{"formula": "Y-Pt-In compound Y2PtIn", "sg": "P4/mmm, no. 123", "case": "(110) surface plane, 5.0 Å thin film", "xc": "HISS", "calculated electronic band gap [eV]": 0.0}
{"formula": "Hf4S5SeTe2", "sg": "Pm", "case": "sheet, 1 layer", "xc": "HSE06+D3", "calculated electronic band gap [eV]": 0.6}
{"formula": "(010)-oriented Bi3SbSe6 surface", "sg": "P21/m, no. 11", "case": "8.2 Å thin film", "xc": "HSE12s", "calculated electronic band gap [eV]": 1.9}
{"formula": "MgPt2Ga", "sg": "P63/mmc", "case": "(10-10) surface, 11.0 Å film", "xc": "HSE06", "calculated electronic band gap [eV]": 0.0}
{"formula": "Hf5RuRh4", "case": "(110) film, about 9 Å thick, with Cu for the outermost Rh", "xc": "HSE06", "calculated electronic band gap [eV]": 0.0}
{"formula": "ZrTiSi", "sg": "P4/nmm", "case": "(100) surface, 5.6 Å film", "xc": "WC", "calculated electronic band gap [eV]": 0.0}
{"formula": "(001)-oriented strontium monofluorophosphate surface", "sg": "P21/c, no. 14", "case": "6.9 Å thin film", "xc": "r2SCAN", "calculated electronic band gap [eV]": 5.8}
{"formula": "Ca-Au-Pb compound CaAuPb2", "sg": "P4/nmm, no. 129", "xc": "HSE06", "calculated electronic band gap [eV]": 0.0}
{"formula": "(010)-oriented ordered Hg0.25Zn0.75Te surface", "sg": "Cm, no. 8", "case": "4.4 Å thin film", "xc": "HSE06", "calculated electronic band gap [eV]": 2.8}
{"formula": "IrPTe", "sg": "P21/c, no. 14", "xc": "N12-SX", "calculated electronic band gap [eV]": 1.5}
{"formula": "Si3CSn2", "sg": "Cm, no. 8", "xc": "HSE06", "calculated electronic band gap [eV]": 0.0}
{"formula": "Ag12SnSb3", "sg": "Fmm2", "xc": "GAM", "calculated electronic band gap [eV]": 0.0}
{"formula": "TiGeTe6", "sg": "C2/m", "case": "sheet, 2 layers", "xc": "optB86b-vdW", "calculated electronic band gap [eV]": 0.3}
{"formula": "silver zinc vanadium oxide AgZnVO4", "case": "(100) surface slab, ~8 Å thick, outermost O replaced by Se", "xc": "HISS", "calculated electronic band gap [eV]": 2.7}
{"formula": "(100)-oriented tetragonal TaNi3 surface", "case": "3.6 Å thin film", "xc": "HSE06", "calculated electronic band gap [eV]": 0.0}
{"formula": "ScAsS", "sg": "P4/nmm", "case": "(100) surface, 7.3 Å film", "xc": "HSE06", "calculated electronic band gap [eV]": 1.2}
{"formula": "(110)-oriented ordered NbW0.5Mo0.5 surface", "sg": "F-43m, no. 216", "case": "4.5 Å thin film", "xc": "r2SCAN", "calculated electronic band gap [eV]": 0.0}
{"formula": "WCo2Ni", "sg": "I4/mmm", "case": "(100) surface, 5.4 Å film", "xc": "HSE06", "calculated electronic band gap [eV]": 0.0}
{"formula": "CsVSe3", "sg": "C2221", "case": "(110) surface, 12.9 Å film", "xc": "PBEsol", "calculated electronic band gap [eV]": 0.0}
{"formula": "Co-Ni-Cu compound CoNi4Cu5", "sg": "C2/m, no. 12", "case": "(100) surface plane, 12.4 Å thin film", "xc": "HSE06", "calculated electronic band gap [eV]": 0.0}
{"formula": "strontium lead tin oxide Sr2PbSnO", "sg": "P4/mmm, no. 123", "xc": "optPBE-vdW", "calculated electronic band gap [eV]": 0.0}
{"formula": "sodium silver fluoride NaAgF2", "sg": "R-3m, no. 166", "xc": "HISS+SOC", "calculated electronic band gap [eV]": 4.4}
{"formula": "Pt-Ni-Al compound Pt6Ni2Al", "sg": "C2/m, no. 12", "xc": "HSE06", "calculated electronic band gap [eV]": 0.0}
{"formula": "Sr-Ca-Au-Sn compound SrCaAu2Sn2", "sg": "P-3m1, no. 164", "case": "(11-20) surface plane, 9.6 Å thin film", "xc": "HSE12s", "calculated electronic band gap [eV]": 0.0}